Simulation summary

r2SCAN+rVV10 predicts that Cmcm BaPdS2 (110) with a Fm-3m sodium chloride (110) overlayer has a work of separation of 0.325 J/m², a shortest distance across of 2.93 Å and an interface dipole of 0.229 eV.

r2SCAN+rVV10 gives MoSeS on Mo0.25W0.75Te2 a binding energy of 17.7 meV/Å², a spacing of 3.62 Å and an interface dipole of 0.157 eV.

DFT (r2SCAN) gives a BaCuSi2BS7(0001) slab [P31] (remark: perhaps lowered by a distortion) a surface energy of 0.51 J/m2.

r2SCAN+rVV10 gives Imma Ca3GeO (110) with a P-6m2 zirconium monotelluride (11-20) overlayer a shortest distance across of 1.97 Å and an interface dipole of 0.498 eV.

r2SCAN+rVV10 gives Ti(0001) on BaO-ended BaZrO3(001) (cubic perovskite structure) a spacing of 2.47 Å.

r2SCAN+rVV10 with HSE06 band edges predicts that Fm-3m SrF2(110) on Pm-3m SrZrO3(110) has a valence offset (film less substrate) of -2.50 eV and a conduction offset (film less substrate) of 1.72 eV.

r2SCAN+rVV10 gives C2/c bismuth vanadate (010) with a P63mc aluminum nitride (11-20) overlayer a work of separation of 2.41 J/m², a shortest distance across of 1.80 Å and an interface dipole of -0.915 eV.

r2SCAN+rVV10 gives P42/mnm tin dioxide (100) with a P63/mmc cobalt (10-11) overlayer (remark: this method failed a lab check: work of separation) a work of separation of 2.20 J/m².

r2SCAN+rVV10 predicts that nickel (111) deposited on bixbyite-structured indium oxide (110) has a spacing of 1.49 Å.

r2SCAN+rVV10 predicts that C2/m alumina (100) with a Fm-3m Co2FeAl (100) overlayer (remark: this method failed a lab check: work of separation) has a work of separation of 1.55 J/m².

HSE06 + SOC gives In0.5625Ga0.4375As/In0.125Al0.875As0.5Sb0.5 grown on In0.625Al0.375As(001) an electron barrier from the first layer into the second of 1.04 eV, a hole barrier from the first layer into the second of 0.00481 eV, a theoretical first layer's gap of 0.540 eV and a theoretical second layer's gap of 1.58 eV.

r2SCAN+rVV10 gives Fm-3m copper (100) with a Fm-3m palladium (100) overlayer a work of separation of 3.72 J/m², a shortest distance across of 2.45 Å and a contact potential of 0.508 eV.

DFT (r2SCAN) gives ScZrTiOs3 [P3m1] (remark: with spin-orbit coupling) an energy above competing phases of 42 meV/atom.

r2SCAN+rVV10 predicts that F-43m YNiSb (100) with a Pm-3m lead titanate (100) overlayer has a work of separation of 1.60 J/m², a shortest distance across of 1.83 Å and an interface dipole of -0.207 eV.

r2SCAN+rVV10 with HSE06 band edges gives P4/mmm Ba2Nb5O9 (001) deposited on F-43m boron arsenide (100) (remark: this method failed a lab check: a barrier's change between two metals on one substrate) an electron barrier of 1.53 eV and a hole barrier of 0.223 eV.

r2SCAN+rVV10 with HSE06 band edges gives P63/mmc Nb2AlC (10-10) deposited on R-3m barium hexafluorotitanate (11-20) (remark: this method failed a lab check: a barrier's change between two metals on one substrate) an electron barrier of 0.560 eV and a hole barrier of 6.08 eV.

r2SCAN+rVV10 with HSE06 band edges gives a Fm-3m sodium chloride (110)/Pnma cesium lead bromide (010) stack, coincidence cell 2 a valence offset (film less substrate) of -2.44 eV and a conduction offset (film less substrate) of 2.58 eV.

r2SCAN with HSE06 band edges predicts that a tantalum/indium arsenide (100) Schottky junction (remark: this method failed a lab check: a barrier's change between two contacts on one III–V crystal; this method failed a lab check: a barrier's change between two nitrides or other such compounds on Si or Ge) has an electron barrier of -0.473 eV and a hole barrier of 0.723 eV.

r2SCAN+rVV10 predicts that 1L-bismuth tellurochloride/1L-tungsten diselenide (remark: unreliable, as it has next to no gap) has a binding energy of 12.4 meV/Å², a spacing of 3.40 Å and an interface dipole of 0.0524 eV.

r2SCAN+rVV10 predicts that 1L-HfSSe/1L-MoSeTe (remark: unreliable, as it has next to no gap) has a binding energy of 15.8 meV/Å², a spacing of 3.67 Å and an interface dipole of 0.156 eV.

r2SCAN with HSE06 band edges predicts that amorphous hafnium oxide with a Sr3Si metal gate (remark: a learned potential made the glass; doubtful) has a hole barrier of 4.65 eV.

r2SCAN+rVV10 gives R-3m RbTmO2 (0001) with a F-43m gallium arsenide (100) overlayer a work of separation of 0.282 J/m², a shortest distance across of 3.71 Å and an interface dipole of 2.28 eV.

r2SCAN+rVV10 with HSE06 band edges predicts that an I41/a strontium tungstate (001)/P-43m copper vanadium selenide (100) stack has a valence offset (film less substrate) of -2.46 eV and a conduction offset (film less substrate) of 1.79 eV.

r2SCAN+rVV10 with HSE06 band edges predicts that an I41/amd titanium dioxide (112)/Pnma antimony selenide (100) stack has a valence offset (film less substrate) of -2.80 eV and a conduction offset (film less substrate) of -0.552 eV. As measured, the interface of TiO2 with Sb2Se3 has a conduction band offset of 0.74 eV (Sb2Se3's edge is the higher, film, from valence band offset and separately derived band gaps, HAXPES Kraut method).